Simulation summary

## tetragonal Ga₂CdPdSr (100) surface (P4/nmm, No. 129), 4.4 Å thin film
DFT (PBEsol) results
mean nearest-neighbor separation: 2.667 Å
extent of the slab's atomic coordinates along the surface normal: 3.147 Å
shortest interatomic contact: 2.486 Å

## wurtzite AgBr (112̄0) surface, 17.4 Å thin film
DFT (PBEsol) results
mean nearest-neighbor separation: 2.610 Å
extent of the slab's atomic coordinates along the surface normal: 15.15 Å
shortest interatomic contact: 2.582 Å

## trigonal Sn₂AuPd (101̄0) surface (P3̄m1, No. 164), 3.7 Å thin film
DFT (PBE) results
mean nearest-neighbor separation: 2.714 Å
extent of the slab's atomic coordinates along the surface normal: 1.978 Å
shortest interatomic contact: 2.693 Å

## tetragonal Ag₂Sc (001) surface (I4/mmm, No. 139), 4.5 Å thin film
DFT (PBE) results
mean nearest-neighbor separation: 2.966 Å
extent of the slab's atomic coordinates along the surface normal: 3.117 Å
shortest interatomic contact: 2.966 Å

## cubic AgSe (110) surface (F4̄3m, No. 216), 12.4 Å thin film
DFT (PBEsol) results
mean nearest-neighbor separation: 2.510 Å
extent of the slab's atomic coordinates along the surface normal: 10.71 Å
shortest interatomic contact: 2.504 Å

## orthorhombic ordered NiGe₀.₅Si₀.₅ (010) surface (Pmc2₁, No. 26), 5.6 Å thin film
DFT (PBEsol) results
mean nearest-neighbor separation: 2.258 Å
extent of the slab's atomic coordinates along the surface normal: 4.075 Å
shortest interatomic contact: 2.221 Å

## Cs2HfCl6 (Fm-3m), (110) surface, 10.9 Å film
DFT (PBEsol) results
mean nearest-neighbor separation: 2.680 Å
extent of the slab's atomic coordinates along the surface normal: 10.68 Å
shortest interatomic contact: 2.404 Å

## rhombohedral AlBAs₂ (112̄0) surface (R3m, No. 160), 3.7 Å thin film
DFT (PBEsol) results
mean nearest-neighbor separation: 2.095 Å
extent of the slab's atomic coordinates along the surface normal: 2.681 Å
shortest interatomic contact: 1.973 Å

## orthorhombic tridymite (SiO2) (C2221), (110) surface, 4.4 Å film
DFT (PBE) results
mean nearest-neighbor separation: 1.639 Å
extent of the slab's atomic coordinates along the surface normal: 2.288 Å
shortest interatomic contact: 1.617 Å

## SnGeSe2 (P21/m), sheet, 3 layers
rev-vdW-DF2 results
mean nearest-neighbor separation: 2.642 Å
distance between the outermost atomic planes: 14.16 Å
average interlayer distance d: 5.671 Å

## orthorhombic ordered In₀.₆Al₀.₄As (100) surface (Imm2, No. 44), 8.4 Å thin film
DFT (PBEsol) results
mean nearest-neighbor separation: 2.514 Å
extent of the slab's atomic coordinates along the surface normal: 7.118 Å
shortest interatomic contact: 2.437 Å

## dhcp Al (P63/mmc), (0001) surface, 16.6 Å film
DFT (PBE) results
mean nearest-neighbor separation: 2.840 Å
extent of the slab's atomic coordinates along the surface normal: 14.31 Å
shortest interatomic contact: 2.840 Å

## orthorhombic ZrCs₂PAs (100) surface (Immm, No. 71), 10.4 Å thin film
DFT (PBE) results
mean nearest-neighbor separation: 2.920 Å
extent of the slab's atomic coordinates along the surface normal: 9.117 Å
shortest interatomic contact: 2.398 Å

## rhombohedral NiMnSe₂ (R3m, No. 160), isolated sheet, number of layers: 4
rev-vdW-DF2 results
mean nearest-neighbor separation: 2.362 Å
distance between the outermost atomic planes: 22.03 Å
average interlayer distance d: 6.237 Å

## rhombohedral ordered PbS₀.₅Se₀.₂₅Te₀.₂₅ (112̄0) surface (R3m, No. 160), 6.6 Å thin film
DFT (PBE) results
mean nearest-neighbor separation: 2.760 Å
extent of the slab's atomic coordinates along the surface normal: 4.731 Å
shortest interatomic contact: 2.536 Å

## orthorhombic NbTiGe₂ (010) surface (Cmmm, No. 65), 9.4 Å thin film
DFT (PBEsol) results
mean nearest-neighbor separation: 2.607 Å
extent of the slab's atomic coordinates along the surface normal: 7.026 Å
shortest interatomic contact: 2.589 Å

## orthorhombic VTiSi₄ (110) surface (F222, No. 22), 4.1 Å thin film
DFT (PBE) results
mean nearest-neighbor separation: 2.429 Å
extent of the slab's atomic coordinates along the surface normal: 3.137 Å
shortest interatomic contact: 2.392 Å

## rhombohedral ordered Mg₀.₅Zn₀.₅Se (112̄0) surface (R3m, No. 160), 6.1 Å thin film
DFT (PBEsol) results
mean nearest-neighbor separation: 2.430 Å
extent of the slab's atomic coordinates along the surface normal: 4.479 Å
shortest interatomic contact: 2.368 Å

## MoW₂TeS₂Se₃, isolated sheet
DFT (PBEsol) results
mean nearest-neighbor separation: 2.480 Å
distance between the outermost atomic planes: 3.598 Å
cell length a: 3.269 Å
b lattice parameter: 16.88 Å
average distance from S to its 3 nearest neighbors: 2.401 Å
average distance from Te to its 3 nearest neighbors: 2.694 Å

## Cd3SSe2 (Imm2), (100) surface, 8.6 Å film
DFT (r2SCAN) results
mean nearest-neighbor separation: 2.539 Å
extent of the slab's atomic coordinates along the surface normal: 6.932 Å
shortest interatomic contact: 2.478 Å

## HfC, slab model of the (001) surface, thickness ~9 Å, Ta replacing the outermost Hf atoms
DFT (PBE) results
mean nearest-neighbor separation: 2.189 Å
distance between the outermost atomic planes: 6.885 Å
shortest interatomic distance between a substituted site and the remainder of the film: 2.051 Å

## orthorhombic AlGa₂SbAs₂ (010) surface (Imm2, No. 44), 12.5 Å thin film
DFT (PBE) results
mean nearest-neighbor separation: 2.520 Å
extent of the slab's atomic coordinates along the surface normal: 10.93 Å
shortest interatomic contact: 2.491 Å

## monoclinic GaTe, isolated sheet, number of layers: 2
PBE+D3(BJ) results
mean nearest-neighbor separation: 2.560 Å
distance between the outermost atomic planes: 12.84 Å
average interlayer distance d: 7.356 Å

## chalcopyrite MgGeP₂ (110) surface, 8.2 Å thin film
DFT (PBE) results
mean nearest-neighbor separation: 2.357 Å
extent of the slab's atomic coordinates along the surface normal: 6.907 Å
shortest interatomic contact: 2.216 Å